Simulation summary

Calculations on interstitial Si near the interface of SiO2 on Si(001) (model 3) (4.2 Å into amorphous SiO2 from interface 1, bonded to 4 O at charge +2 and to 3 O + 1 Si at charge 0) with TASK (remark: one site in one model; the defect moves or rebonds away from this site; the same calculation in HSE06 missed its lab check) yield a spacing of the (q/q−1) and (q+1/q) charge transition levels, U_eff = ε(q/q−1) − ε(q+1/q), at q = +1 of 1.57 eV.
With r²SCAN, we obtain for the C interstitial near the SiO2/4H-SiC(11-20) interface (in SiO2 (amorphous), d = 2.5 Å from interface 2, bonded neighbours 2 O + 1 Si and 2 O + 1 Si in charge states +2 and -2, respectively) (remark: one site in one model; includes a wider rearrangement of the stack; its rebonding leaves an atom further out short of a bond; the defect moves or rebonds away from this site; the same calculation in HSE06 missed its lab check) a spacing of the (q/q−1) and (q+1/q) charge transition levels, U_eff = ε(q/q−1) − ε(q+1/q), at q = 0 of 1.66 eV.
Calculations on a Si monovacancy near the interface between Al2O3 and Si(001) (3.0 Å into the Si from interface 2, the lower (001) face of Si against Al2O3, at a site bonded to 4 Si) with r²SCAN (remark: one site in one model; a nearby site is lower; a lower state of another sort isn't counted; a broken-symmetry spin state; the same calculation in HSE06 missed its lab check) yield a spacing of the (q/q−1) and (q+1/q) charge transition levels, U_eff = ε(q/q−1) − ε(q+1/q), at q = 0 of 0.47 eV.
With r²SCAN, we obtain for a vacant N site near the interface of SiO2 on both polar faces of Al0.25Ga0.75N (3.9 Å into the Al0.25Ga0.75N from interface 1, the metal face, (0001), of Al0.25Ga0.75N against SiO2, at a site bonded to 2 Al + 2 Ga) (remark: one site in one model; includes a wider rearrangement of the stack; the same calculation in HSE06 missed its lab check) a spacing of the (q/q−1) and (q+1/q) charge transition levels, U_eff = ε(q/q−1) − ε(q+1/q), at q = +1 of 2.52 eV, a spacing of the (q/q−1) and (q+1/q) charge transition levels, U_eff = ε(q/q−1) − ε(q+1/q), at q = 0 of 0.29 eV and a spacing of the (q/q−1) and (q+1/q) charge transition levels, U_eff = ε(q/q−1) − ε(q+1/q), at q = -1 of 0.63 eV.
With HSE06, we obtain for a Ga vacancy near the interface between SiO2 and GaN(1-100) (distance from interface 2 into GaN = 3.4 Å, 4 bonds to N) (remark: one site in one model; this method missed its lab check) a spacing of the (q/q−1) and (q+1/q) charge transition levels, U_eff = ε(q/q−1) − ε(q+1/q), at q = -1 of 0.38 eV and a spacing of the (q/q−1) and (q+1/q) charge transition levels, U_eff = ε(q/q−1) − ε(q+1/q), at q = -2 of 0.65 eV.
With r2SCAN+rVV10, we obtain for an O vacancy near the interface of amorphous Al2O3 on monolayer MoS2 (6.3 Å into the amorphous Al2O3 from interface 2, at a site bonded to 3 Al) (remark: one site in one model; includes a wider rearrangement of the stack; not converged with the cell's size; an unsure charge correction; a lower structure may be missing; the same calculation in HSE06 missed its lab check) a spacing of the (q/q−1) and (q+1/q) charge transition levels, U_eff = ε(q/q−1) − ε(q+1/q), at q = +1 of -2.50 eV.
With TASK, we obtain for an O vacancy near the interface of SiO2 on Si3N4 (model 2) (a-SiO2 side, 0.6 Å from interface 1, site with 2 Si nearest neighbors) (remark: one site in one model; the same calculation in HSE06 missed its lab check) a spacing of the (q/q−1) and (q+1/q) charge transition levels, U_eff = ε(q/q−1) − ε(q+1/q), at q = +1 of 0.16 eV, a spacing of the (q/q−1) and (q+1/q) charge transition levels, U_eff = ε(q/q−1) − ε(q+1/q), at q = 0 of 2.62 eV and a spacing of the (q/q−1) and (q+1/q) charge transition levels, U_eff = ε(q/q−1) − ε(q+1/q), at q = -1 of 1.46 eV.
Calculations on V_O defect in the interface region of SiO2 on Ge(001) (0.7 Å from interface 2 in a-SiO2, coordinated by 1 Ge and 1 Si) with r²SCAN (remark: one site in one model; the same calculation in HSE06 missed its lab check) yield a spacing of the (q/q−1) and (q+1/q) charge transition levels, U_eff = ε(q/q−1) − ε(q+1/q), at q = +1 of -1.30 eV.